DFT results

With RPBE, we obtain for high-Σ asymmetric grain boundary in fcc Ir (Σ75, 52.2°, planes (3 -4 0)/(2 -11 10)) with interstitial C (MLFF-screened site, rank 113 out of 160 counting from the most stable, areal solute concentration 0.9 atoms/nm²) (remark: not checked against measurements) a segregation energy from its most stable site in bulk Ir (negative if bound) of -0.35 eV.